Relaxed structures from a DFT study of these cases:
- an O vacancy with added 2 H near the interface of Al2O3 on GaN(0001)
- an O vacancy near the interface of Al2O3 on GaN(0001)

They can include metastable forms and reference structures, such as a clean host or a free molecule. Learned potentials proposed many of the starting structures, and made any amorphous part.

A periodic cell (Al52Ga75H6N75O78, charge +2), relaxed in r2SCAN:
286
Lattice="11.4785 0 0 -0.4415 11.47 0 -0.3313 -0.3754 23.6772" pbc="T T T"
N 7.862 5.5 0.038
N 0.8 10.09 0.038
N 8.741 2.459 0.114
N 2.525 4.008 0.088
N 10.957 4.788 0.141
N 6.541 0.172 0.236
N 0.339 1.689 0.198
N 4.752 6.27 0.177
N 6.962 8.555 0.151
N 3.906 9.364 0.202
N 1.686 7.062 0.256
N 10.049 7.834 0.283
N 9.162 10.889 0.286
Ga 5.164 1.485 0.682
Ga 2.16 2.194 0.713
Ga 7.356 3.74 0.684
Ga 10.475 3.006 0.781
Ga 4.314 4.469 0.76
Ga 1.228 5.245 0.818
Ga 9.575 6.009 0.813
Ga 6.558 6.753 0.784
Ga 3.48 7.572 0.834
Ga 0.344 8.358 0.838
Ga 5.673 9.829 0.839
Ga 2.547 10.63 0.758
Ga 10.971 11.338 0.808
Ga 8.302 0.731 0.856
Ga 8.686 9.083 0.888
N 5.183 1.439 2.671
N 2.112 2.199 2.681
N 10.499 2.969 2.728
N 7.393 3.729 2.681
N 4.305 4.489 2.72
N 6.528 6.786 2.741
N 2.539 10.619 2.718
N 10.953 11.37 2.748
N 8.284 0.688 2.782
N 1.226 5.261 2.754
N 9.607 6.015 2.76
N 3.435 7.56 2.767
N 0.351 8.328 2.771
N 8.718 9.087 2.811
N 5.647 9.851 2.772
Ga 5.636 3.212 3.337
Ga 6.504 0.18 3.375
Ga 3.43 0.932 3.351
Ga 0.352 1.694 3.362
Ga 8.722 2.48 3.372
Ga 2.547 3.973 3.367
Ga 10.939 4.747 3.389
Ga 7.835 5.497 3.369
Ga 4.761 6.27 3.367
Ga 1.669 7.041 3.399
Ga 10.055 7.803 3.394
Ga 6.952 8.566 3.418
Ga 3.868 9.354 3.381
Ga 0.795 10.107 3.409
Ga 9.175 10.88 3.4
N 6.507 0.168 5.329
N 3.417 0.922 5.316
N 0.341 1.685 5.322
N 8.729 2.459 5.332
N 5.634 3.215 5.302
N 2.535 3.975 5.329
N 10.936 4.741 5.344
N 7.838 5.509 5.327
N 4.753 6.282 5.325
N 1.656 7.032 5.347
N 10.054 7.802 5.348
N 3.861 9.346 5.334
N 6.954 8.582 5.367
N 0.781 10.094 5.355
N 9.173 10.873 5.352
Ga 5.179 1.437 5.95
Ga 7.396 3.725 5.949
Ga 4.309 4.491 5.931
Ga 11.383 -0.095 5.981
Ga 8.275 0.671 5.962
Ga 2.099 2.191 5.971
Ga 10.498 2.955 5.97
Ga 1.218 5.252 5.987
Ga 9.606 6.015 5.958
Ga 6.52 6.789 5.963
Ga 3.421 7.558 5.952
Ga 0.339 8.309 5.988
Ga 8.736 9.084 5.976
Ga 5.618 9.86 5.98
Ga 2.542 10.612 5.985
N -0.089 -0.11 7.94
N 8.267 0.654 7.924
N 5.165 1.439 7.904
N 2.09 2.184 7.941
N 10.499 2.941 7.937
N 7.397 3.72 7.909
N 4.307 4.501 7.886
N 9.601 6.008 7.916
N 6.527 6.807 7.928
N 3.406 7.556 7.901
N 0.338 8.294 7.948
N 8.749 9.081 7.938
N 5.603 9.867 7.947
N 2.531 10.597 7.946
N 1.209 5.246 7.967
Ga 8.722 2.434 8.533
Ga 5.62 3.217 8.504
Ga 2.562 3.967 8.531
Ga 7.841 5.503 8.525
Ga 4.734 6.298 8.493
Ga 6.965 8.62 8.517
Ga 6.488 0.193 8.571
Ga 3.417 0.906 8.567
Ga 0.331 1.657 8.592
Ga 10.899 4.734 8.564
Ga 1.673 7.041 8.591
Ga 10.055 7.775 8.568
Ga 3.838 9.311 8.592
Ga 0.774 10.07 8.594
Ga 9.179 10.877 8.563
N 4.757 6.325 10.428
N 6.444 0.242 10.544
N 3.391 0.892 10.532
N 8.719 2.432 10.482
N 5.615 3.232 10.453
N 2.598 3.964 10.511
N 7.815 5.507 10.508
N 10.049 7.743 10.535
N 6.972 8.671 10.496
N 9.195 10.892 10.515
N 0.32 1.629 10.588
N 10.865 4.726 10.556
N 1.68 7.005 10.576
N 3.819 9.282 10.559
N 0.773 10.011 10.565
Ga 6.517 6.857 10.902
Ga 7.382 3.695 11.035
Ga 4.376 4.555 11.046
Ga 1.212 5.197 10.997
Ga 2.1 2.182 11.117
Ga 10.456 2.911 11.112
Ga 8.781 9.118 11.064
Ga 5.574 9.915 11.07
Ga 8.256 0.654 11.187
Ga 5.095 1.522 11.185
Ga 9.533 6.005 11.241
Ga 0.329 8.227 11.206
Ga 2.516 10.571 11.184
Ga -0.527 11.28 11.255
Ga 3.449 7.498 11.367
H 8.287 0.601 12.724
O 6.653 7.256 12.839
O 7.308 3.375 12.878
O 4.889 4.893 12.906
O 1.083 4.973 12.861
O 9.098 9.021 12.906
O 5.275 10.028 12.914
O 4.633 2.073 13.002
O 1.843 2.345 12.966
O 10.404 2.971 13.074
O 9.072 6.148 13.139
O -0.26 10.774 13.07
O 2.526 10.823 13.059
O 0.216 7.881 13.165
H 6.447 6.401 13.261
Al 0.568 3.429 13.719
Al 4.001 6.25 13.664
Al 8.308 7.715 13.711
Al 5.634 3.386 13.771
Al 8.74 2.911 13.873
Al 0.66 6.345 13.87
Al 5.389 8.651 14.009
Al 10.608 9.302 14.042
Al 4.054 11.012 14.008
Al 1.127 11.204 14.246
Al 3.061 2.364 14.297
O 8.676 1.356 14.755
O 2.414 6.022 14.807
O 5.038 7.048 14.841
O 7.022 8.679 14.824
H 2.321 5.03 14.918
O -0.334 5.284 14.879
Al 9.32 5.734 14.937
O 5.589 0.522 14.988
O 4.151 3.673 14.972
O 3.154 0.716 15.11
O 0.462 0.888 15.118
O 9.603 7.654 15.107
O 4.223 9.533 15.05
O 6.648 2.997 15.24
O 1.518 3.205 15.249
O 8.947 4.032 15.175
O 0.694 9.703 15.204
O 9.478 10.303 15.207
Al 10.192 0.566 15.35
Al 7.066 1.201 15.6
O 7.44 5.955 15.566
Al 8.024 9.687 15.965
Al 6.52 7.36 16.135
Al 7.45 4.23 16.3
Al 4.564 0.881 16.512
Al 0.71 2.052 16.596
O 7.267 11.107 16.565
Al 4.357 3.981 16.715
Al -0.219 5.119 16.677
Al 2.365 6.537 16.659
Al 4.032 9.209 16.745
O 10.385 1.506 16.811
O 2.543 8.261 16.76
O 9.643 5.85 16.933
O 0.678 6.569 16.907
Al 0.931 9.174 16.866
Al 9.604 7.632 17.072
O 7.937 8.279 17.063
O 6.193 1.469 17.215
O 3.84 2.383 17.256
O 5.282 8.012 17.301
O 5.927 4.562 17.369
O 3.228 5.228 17.393
O 10.725 8.964 17.415
O 0.104 3.602 17.451
O 3.999 10.815 17.483
O 8.517 3.824 17.762
Al 9.563 2.456 18.013
Al 7.168 0.379 18.094
O 1.554 1.406 18.073
O 1.55 9.88 18.438
Al 9.044 5.366 18.708
O 8.524 1.196 18.75
Al 3.313 2.334 18.954
O 9.69 7.24 18.972
Al 5.076 7.684 19.063
Al 10.284 9.353 19.127
Al 1.553 0.009 19.195
Al 5.892 4.648 19.22
O 2.152 3.69 19.334
O 10.74 5 19.338
O 3.748 8.842 19.332
O 8.688 10.143 19.335
O 5.924 10.814 19.263
O -0.613 11.06 19.304
Al 0.334 3.507 19.366
Al 2.946 5.321 19.422
O 4.648 6.021 19.406
O 1.708 6.664 19.408
Al 4.114 10.69 19.395
O 10.591 2.235 19.468
O 3.401 0.625 19.603
Al 1.948 8.475 19.636
Al 9.887 0.538 19.693
O 4.804 3.283 19.659
O 7.537 5.215 19.704
Al -0.191 6.686 19.791
O 6.507 8.112 19.91
Al 7.13 9.702 19.876
O 0.126 8.507 20.041
O 1.591 -0.273 21.129
O 6.739 2.105 21.329
O 0.54 3.67 21.288
O 3.046 5.149 21.311
O 3.978 10.62 21.319
O 9.336 0.645 21.412
O 2.052 8.663 21.449
O 5.803 4.785 21.517
O 10.771 6.312 21.519
O 3.405 2.3 21.556
Al 5.241 2.945 21.572
O 8.975 3.868 21.573
O 7.26 9.76 21.637
Al 3.165 0.471 21.693
Al 7.605 5.137 21.669
O 8.021 6.929 21.716
O 4.827 7.656 21.718
O 10.043 9.271 21.715
Al 0.49 9.609 21.78
Al 8.348 2.145 21.909
Al 2.233 3.652 21.885
Al 6.635 8.077 21.897
Al 10.613 4.524 21.954
Al 4.481 5.908 22.003
Al 3.664 9.011 22.038
Al 9.633 7.53 22.136
Al 8.78 10.488 22.149
H 6.246 -0.234 22.892
H -0.015 1.29 22.854
H 1.356 6.708 22.913
N 5.263 2.869 23.65
N 3.096 0.512 23.656

A periodic cell (Al52Ga75H6N75O78, charge +2), relaxed in r2SCAN:
286
Lattice="11.4785 0 0 -0.4415 11.47 0 -0.3313 -0.3754 23.6772" pbc="T T T"
N 7.854 5.496 0.036
N 0.791 10.094 0.043
N 8.732 2.46 0.114
N 2.519 4.004 0.131
N 10.953 4.787 0.132
N 6.532 0.168 0.232
N 0.33 1.689 0.198
N 4.747 6.264 0.223
N 6.952 8.546 0.154
N 3.896 9.36 0.199
N 1.677 7.061 0.261
N 10.037 7.835 0.288
N 9.147 10.889 0.284
Ga 5.156 1.485 0.682
Ga 2.149 2.185 0.73
Ga 7.347 3.739 0.686
Ga 10.466 3.008 0.778
Ga 4.314 4.459 0.789
Ga 1.213 5.248 0.832
Ga 9.566 6.005 0.808
Ga 6.56 6.748 0.802
Ga 3.468 7.574 0.846
Ga 0.333 8.359 0.838
Ga 5.662 9.825 0.837
Ga 2.54 10.63 0.756
Ga 10.957 11.338 0.807
Ga 8.29 0.731 0.855
Ga 8.674 9.083 0.889
N 5.171 1.438 2.67
N 2.096 2.195 2.69
N 10.485 2.968 2.724
N 7.379 3.725 2.682
N 4.295 4.482 2.739
N 2.526 10.618 2.714
N 10.937 11.37 2.743
N 8.271 0.687 2.78
N 1.21 5.259 2.763
N 9.593 6.009 2.757
N 6.519 6.78 2.752
N 3.421 7.556 2.774
N 0.336 8.326 2.77
N 8.705 9.084 2.81
N 5.635 9.848 2.77
Ga 5.627 3.207 3.348
Ga 6.492 0.179 3.373
Ga 3.419 0.929 3.351
Ga 0.333 1.692 3.362
Ga 8.709 2.48 3.373
Ga 2.532 3.97 3.373
Ga 10.921 4.743 3.394
Ga 7.824 5.489 3.377
Ga 4.749 6.267 3.375
Ga 1.653 7.042 3.402
Ga 10.04 7.797 3.393
Ga 6.941 8.561 3.417
Ga 3.854 9.352 3.377
Ga 0.779 10.107 3.402
Ga 9.162 10.878 3.397
N 6.492 0.167 5.328
N 3.401 0.922 5.311
N 0.317 1.683 5.318
N 8.712 2.46 5.33
N 5.619 3.212 5.309
N 2.518 3.974 5.331
N 10.914 4.734 5.347
N 7.819 5.497 5.333
N 4.738 6.276 5.33
N 1.638 7.032 5.346
N 10.034 7.792 5.345
N 3.844 9.342 5.324
N 0.759 10.093 5.344
N 9.159 10.867 5.345
N 6.941 8.568 5.361
Ga 4.292 4.487 5.937
Ga 3.406 7.555 5.947
Ga 8.268 0.671 5.953
Ga 5.161 1.437 5.952
Ga 2.074 2.188 5.96
Ga 10.478 2.949 5.979
Ga 7.378 3.716 5.965
Ga 1.196 5.251 5.981
Ga 9.583 6.007 5.965
Ga 6.506 6.778 5.969
Ga 0.318 8.308 5.981
Ga 8.719 9.079 5.97
Ga 5.606 9.851 5.958
Ga 2.521 10.609 5.967
Ga 10.924 11.373 5.981
N -0.107 -0.109 7.939
N 8.27 0.656 7.907
N 5.142 1.439 7.909
N 2.055 2.182 7.92
N 10.475 2.932 7.948
N 7.37 3.703 7.929
N 4.281 4.498 7.894
N 9.567 5.994 7.921
N 6.511 6.786 7.934
N 3.392 7.556 7.893
N 0.31 8.294 7.935
N 8.727 9.076 7.928
N 5.595 9.85 7.913
N 2.502 10.596 7.917
N 1.179 5.247 7.952
Ga 6.492 0.176 8.51
Ga 3.374 0.904 8.539
Ga 5.59 3.221 8.527
Ga 2.522 3.96 8.511
Ga 4.714 6.297 8.498
Ga 6.947 8.602 8.508
Ga 0.311 1.653 8.609
Ga 8.702 2.426 8.56
Ga 10.874 4.728 8.563
Ga 7.815 5.479 8.559
Ga 1.651 7.044 8.568
Ga 10.028 7.766 8.557
Ga 3.823 9.327 8.551
Ga 0.752 10.067 8.586
Ga 9.165 10.868 8.557
N 6.477 0.214 10.448
N 4.729 6.327 10.438
N 3.338 0.897 10.491
N 8.697 2.422 10.52
N 5.552 3.239 10.508
N 2.533 3.956 10.476
N 10.838 4.718 10.545
N 1.66 7.022 10.536
N 10.012 7.725 10.513
N 6.953 8.64 10.484
N 3.812 9.339 10.498
N 9.185 10.873 10.508
N 0.306 1.623 10.619
N 7.779 5.454 10.557
N 0.75 10.01 10.556
Ga 6.495 6.832 10.927
Ga 5.103 1.434 11.036
Ga 4.268 4.572 11.025
Ga 1.182 5.219 10.971
Ga 5.577 9.914 11.021
Ga 10.446 2.913 11.139
Ga 7.328 3.639 11.121
Ga 8.757 9.101 11.057
Ga 8.246 0.624 11.186
Ga 2.081 2.192 11.156
Ga 9.516 5.989 11.239
Ga 0.293 8.223 11.175
Ga 2.49 10.585 11.169
Ga 3.429 7.594 11.304
Ga -0.547 11.268 11.263
H 8.248 0.506 12.722
O 1.051 5.05 12.815
O 6.658 7.238 12.842
O 4.82 1.49 12.879
O 4.312 5.081 12.926
O 9.052 9.003 12.899
O 5.324 10.133 12.856
O 1.891 2.469 13.02
O 7.253 3.104 12.962
O 10.43 2.988 13.103
O 9.089 6.126 13.134
O 0.131 7.901 13.088
O -0.295 10.76 13.091
O 2.514 10.812 13.054
H 6.342 6.478 13.364
H 4.258 4.373 13.625
Al 3.758 6.666 13.623
Al 8.29 7.678 13.704
Al 0.555 3.603 13.769
Al 0.725 6.434 13.85
Al 4.566 -0.197 13.852
Al 8.787 2.863 13.931
Al 5.829 2.46 14.009
Al 5.427 8.837 14.022
Al 10.576 9.235 14.021
Al 1.136 11.049 14.231
Al 2.833 2.335 14.522
O 2.312 6.544 14.623
O 8.798 1.296 14.794
O 4.336 3.357 14.792
O 5.002 7.223 14.776
O 7.056 8.722 14.823
O 5.77 0.755 14.947
O -0.244 5.27 14.863
Al 9.401 5.746 14.915
O 4.337 9.794 15.049
O 3.292 0.712 15.13
O 9.631 7.646 15.086
O 0.605 0.771 15.206
O 8.999 4.063 15.155
O 0.696 9.575 15.182
O 9.518 10.266 15.222
O 1.445 3.162 15.341
Al 10.316 0.504 15.352
O 6.861 2.894 15.414
O 7.444 5.988 15.546
Al 7.272 1.148 15.807
Al 8.075 9.669 15.989
Al 6.511 7.394 16.104
Al 7.533 4.274 16.307
Al 2.417 6.59 16.396
Al 4.635 0.883 16.544
Al 4.432 3.991 16.562
Al 0.713 2.029 16.652
Al -0.127 5.15 16.675
Al 4.061 9.275 16.686
O 7.341 11.075 16.669
O 10.442 1.463 16.823
O 2.609 8.304 16.768
O 9.71 5.846 16.904
O 0.758 6.61 16.927
Al 0.952 9.08 16.862
O 3.321 5.26 16.986
Al 9.614 7.612 17.084
O 7.953 8.259 17.063
O 3.886 2.421 17.192
O 6.222 1.386 17.327
O 5.969 4.546 17.321
O 5.302 8.072 17.277
O 10.727 8.951 17.416
O 0.035 3.598 17.479
O 4.022 10.831 17.517
O 8.573 3.841 17.768
Al 9.673 2.505 18.006
O 1.615 1.457 18.116
Al 7.23 0.351 18.225
O 1.54 9.877 18.435
Al 9.059 5.366 18.725
O 8.59 1.246 18.752
Al 3.319 2.363 18.896
O 9.675 7.2 18.968
Al 5.047 7.681 19.017
Al 10.312 9.406 19.102
Al 1.588 0.015 19.202
O 2.181 3.776 19.248
Al 5.875 4.638 19.157
O 4.59 6.002 19.308
O 8.696 10.143 19.325
O 5.951 10.768 19.328
O -0.595 11.099 19.282
Al 0.369 3.544 19.387
O 10.746 5.002 19.39
O 3.747 8.843 19.381
Al 4.132 10.69 19.417
O 10.655 2.249 19.498
O 1.686 6.674 19.475
O 3.426 0.645 19.607
Al 2.913 5.374 19.554
Al 1.942 8.488 19.639
Al 9.926 0.584 19.715
O 4.812 3.274 19.651
O 7.515 5.197 19.69
Al -0.203 6.702 19.811
O 6.481 8.053 19.9
Al 7.16 9.618 19.866
O 0.105 8.525 20.035
O 1.593 -0.266 21.126
O 6.738 2.11 21.326
O 0.583 3.699 21.293
O 3.973 10.627 21.337
O 9.335 0.647 21.417
O 3.052 5.151 21.372
O 5.787 4.795 21.526
O 10.772 6.331 21.538
O 2.033 8.672 21.456
O 3.398 2.315 21.567
Al 5.238 2.953 21.553
O 8.98 3.87 21.566
O 7.279 9.711 21.625
Al 3.166 0.482 21.695
Al 7.595 5.129 21.652
O 8.02 6.917 21.711
O 4.815 7.635 21.735
O 10.044 9.279 21.729
Al 0.482 9.617 21.788
Al 8.344 2.151 21.912
Al 10.619 4.535 21.941
Al 6.623 8.048 21.904
Al 2.243 3.647 21.953
Al 3.654 9.006 22.031
Al 4.491 5.902 22.07
Al 9.622 7.538 22.144
Al 8.771 10.484 22.147
H 6.231 -0.235 22.888
H -0.018 1.289 22.854
H 1.345 6.707 22.918
N 3.086 0.516 23.658
N 5.255 2.869 23.651

A periodic cell (Al52Ga75H6N75O78, charge +2), relaxed in r2SCAN:
286
Lattice="11.4785 0 0 -0.4415 11.47 0 -0.3313 -0.3754 23.6772" pbc="T T T"
N 7.857 5.495 0.035
N 0.797 10.086 0.034
N 8.737 2.456 0.11
N 2.524 4.007 0.098
N 10.952 4.785 0.134
N 6.957 8.548 0.15
N 6.538 0.169 0.234
N 0.337 1.687 0.196
N 4.745 6.264 0.176
N 3.902 9.359 0.199
N 1.681 7.059 0.256
N 10.043 7.83 0.288
N 9.157 10.883 0.291
Ga 5.162 1.484 0.681
Ga 2.158 2.192 0.714
Ga 7.353 3.736 0.679
Ga 10.472 3.004 0.774
Ga 4.314 4.465 0.765
Ga 1.221 5.243 0.818
Ga 9.57 6.003 0.808
Ga 6.554 6.746 0.78
Ga 3.476 7.567 0.831
Ga 0.34 8.356 0.836
Ga 5.669 9.826 0.833
Ga 2.543 10.627 0.753
Ga 10.969 11.335 0.803
Ga 8.299 0.73 0.853
Ga 8.681 9.078 0.889
N 5.183 1.44 2.671
N 2.112 2.199 2.683
N 10.499 2.969 2.724
N 7.392 3.727 2.679
N 4.306 4.487 2.724
N 6.527 6.784 2.738
N 2.539 10.619 2.713
N 10.955 11.37 2.744
N 8.285 0.689 2.78
N 1.225 5.26 2.756
N 9.608 6.012 2.757
N 3.434 7.558 2.765
N 0.352 8.328 2.771
N 8.719 9.086 2.811
N 5.646 9.851 2.767
Ga 3.43 0.931 3.348
Ga 5.638 3.212 3.339
Ga 6.506 0.181 3.369
Ga 0.351 1.694 3.359
Ga 8.724 2.482 3.369
Ga 2.548 3.974 3.368
Ga 10.938 4.745 3.389
Ga 7.836 5.495 3.364
Ga 4.761 6.269 3.366
Ga 1.669 7.041 3.398
Ga 10.057 7.799 3.39
Ga 6.953 8.564 3.409
Ga 3.866 9.353 3.373
Ga 0.795 10.108 3.406
Ga 9.178 10.88 3.393
N 6.513 0.172 5.324
N 3.42 0.924 5.314
N 0.344 1.688 5.32
N 8.736 2.465 5.329
N 5.638 3.219 5.309
N 2.54 3.978 5.334
N 10.939 4.742 5.346
N 7.842 5.51 5.322
N 4.756 6.283 5.325
N 1.66 7.035 5.347
N 10.06 7.8 5.343
N 3.86 9.347 5.325
N 9.183 10.875 5.344
N 6.961 8.581 5.356
N 0.785 10.098 5.354
Ga 8.287 0.674 5.949
Ga 5.182 1.438 5.944
Ga 7.404 3.729 5.949
Ga 4.312 4.496 5.936
Ga 3.426 7.561 5.95
Ga 11.389 -0.09 5.982
Ga 2.1 2.191 5.966
Ga 10.505 2.956 5.974
Ga 1.219 5.256 5.986
Ga 9.607 6.017 5.96
Ga 6.526 6.79 5.953
Ga 0.342 8.312 5.985
Ga 8.744 9.087 5.963
Ga 5.621 9.858 5.957
Ga 2.546 10.614 5.983
N -0.075 -0.1 7.944
N 8.29 0.662 7.907
N 5.17 1.439 7.903
N 2.093 2.187 7.938
N 10.513 2.943 7.945
N 7.409 3.728 7.913
N 4.311 4.509 7.905
N 9.599 6.01 7.918
N 6.535 6.811 7.912
N 3.417 7.561 7.901
N 0.345 8.299 7.944
N 8.763 9.088 7.92
N 5.608 9.864 7.914
N 2.538 10.604 7.947
N 1.211 5.254 7.968
Ga 6.513 0.18 8.522
Ga 8.735 2.438 8.533
Ga 5.637 3.216 8.484
Ga 2.551 3.967 8.519
Ga 7.838 5.518 8.544
Ga 4.756 6.319 8.492
Ga 6.977 8.625 8.491
Ga 3.415 0.915 8.568
Ga 0.345 1.661 8.615
Ga 10.899 4.74 8.568
Ga 1.681 7.051 8.588
Ga 10.06 7.78 8.564
Ga 3.852 9.321 8.583
Ga 0.78 10.073 8.596
Ga 9.193 10.878 8.557
N 4.784 6.336 10.445
N 6.988 8.699 10.438
N 6.496 0.224 10.473
N 3.397 0.913 10.541
N 8.733 2.442 10.485
N 5.626 3.231 10.459
N 2.587 3.965 10.515
N 7.799 5.525 10.527
N 10.053 7.747 10.526
N 9.217 10.896 10.511
N 0.347 1.636 10.627
N 10.867 4.734 10.555
N 1.695 7.021 10.567
N 3.839 9.295 10.551
N 0.784 10.014 10.567
Ga 4.361 4.558 10.9
Ga 7.401 3.703 11.046
Ga 1.208 5.223 10.997
Ga 6.536 6.92 10.991
Ga 5.163 1.47 11.084
Ga 10.472 2.921 11.129
Ga 8.782 9.123 11.059
Ga 5.601 9.924 11.053
Ga 8.278 0.653 11.17
Ga 2.113 2.196 11.204
Ga 9.532 6.014 11.246
Ga 0.329 8.228 11.209
Ga 2.525 10.578 11.175
Ga -0.516 11.276 11.271
Ga 3.463 7.513 11.366
H 8.271 0.601 12.706
O 1.099 5.04 12.84
O 6.569 7.439 12.815
O 7.29 3.338 12.89
H 5.808 5.433 12.917
O 9.062 8.995 12.899
O 5.272 10.12 12.904
O 4.941 1.666 12.973
O 4.989 4.9 13.02
O 1.862 2.474 13.063
O 10.396 2.995 13.08
O 9.005 6.13 13.113
O 0.188 7.883 13.145
O -0.27 10.745 13.088
O 2.535 10.868 13.051
Al 8.186 7.684 13.646
Al 3.898 6.37 13.747
Al 4.579 -0.067 13.788
Al 5.657 3.136 13.811
Al 0.492 3.611 13.782
Al 5.498 8.614 13.831
Al 8.74 2.881 13.88
Al 0.767 6.399 13.91
Al 10.562 9.23 14.02
Al 1.126 11.149 14.247
Al 2.764 2.427 14.604
O 2.392 6.357 14.707
H 3.2 9.136 14.651
O 8.701 1.319 14.755
O -0.321 5.234 14.808
O 4.147 3.523 14.913
Al 9.305 5.74 14.9
O 5.018 7.125 14.865
O 6.989 8.736 14.861
O 4.034 9.516 14.976
O 5.656 0.372 15.109
O 3.19 0.763 15.107
O 9.598 7.628 15.074
O 0.49 0.801 15.191
O 8.936 4.028 15.159
O 0.772 9.639 15.196
O 9.493 10.254 15.212
O 6.673 2.912 15.271
Al 10.202 0.509 15.361
O 1.328 3.189 15.386
O 7.428 5.948 15.579
Al 7.118 1.138 15.675
Al 8.037 9.673 15.996
Al 6.503 7.371 16.102
Al 7.454 4.22 16.295
Al 4.588 0.85 16.535
Al 2.365 6.5 16.497
Al -0.209 5.053 16.623
O 7.353 11.117 16.645
Al 0.615 1.986 16.674
Al 4.349 3.967 16.67
O 2.545 8.229 16.812
Al 4.019 9.181 16.786
O 10.343 1.42 16.851
O 9.668 5.821 16.909
O 0.695 6.487 16.878
Al 0.948 9.153 16.88
Al 9.618 7.6 17.04
O 7.954 8.253 17.06
O 3.825 2.371 17.231
O 6.194 1.44 17.27
O 5.915 4.523 17.336
O 3.234 5.222 17.308
O 5.304 8.043 17.304
O 10.741 8.933 17.402
O -0.061 3.545 17.504
O 3.996 10.786 17.488
O 8.508 3.814 17.76
Al 9.606 2.481 18.038
O 1.546 1.398 18.101
Al 7.197 0.391 18.164
O 1.552 9.876 18.448
Al 9.04 5.359 18.695
O 8.531 1.24 18.81
Al 3.294 2.33 18.938
O 9.693 7.222 18.955
Al 5.076 7.671 19.058
Al 10.276 9.335 19.109
Al 1.549 -0.006 19.215
Al 5.881 4.629 19.185
O 2.13 3.702 19.284
O 3.749 8.829 19.337
O 8.681 10.134 19.326
O 5.924 10.799 19.285
O -0.618 11.04 19.301
Al 0.318 3.51 19.408
O 10.705 4.982 19.402
Al 2.927 5.326 19.385
O 4.635 6.006 19.363
O 1.682 6.652 19.421
Al 4.114 10.679 19.409
O 10.617 2.206 19.515
O 3.404 0.62 19.599
O 4.792 3.27 19.645
Al 1.942 8.457 19.632
Al 9.893 0.53 19.709
O 7.52 5.206 19.687
Al -0.2 6.676 19.799
O 6.504 8.089 19.913
Al 7.132 9.675 19.875
O 0.114 8.504 20.042
O 1.586 -0.277 21.133
O 6.729 2.096 21.33
O 0.551 3.675 21.302
O 3.046 5.139 21.292
O 3.97 10.613 21.324
O 9.332 0.629 21.426
O 2.045 8.655 21.445
O 5.793 4.777 21.513
O 10.775 6.322 21.535
O 3.394 2.299 21.553
Al 5.233 2.942 21.558
O 8.967 3.862 21.571
O 7.259 9.741 21.636
Al 3.16 0.469 21.695
Al 7.596 5.128 21.653
O 8.019 6.917 21.713
O 4.82 7.643 21.715
O 10.035 9.264 21.723
Al 0.48 9.597 21.772
Al 8.342 2.136 21.902
Al 2.237 3.656 21.9
Al 10.605 4.529 21.942
Al 6.63 8.061 21.896
Al 4.472 5.896 22.001
Al 3.657 9 22.035
Al 9.626 7.527 22.143
Al 8.773 10.476 22.155
H 6.243 -0.233 22.89
H -0.015 1.288 22.852
H 1.348 6.705 22.913
N 5.258 2.865 23.648
N 3.093 0.511 23.656
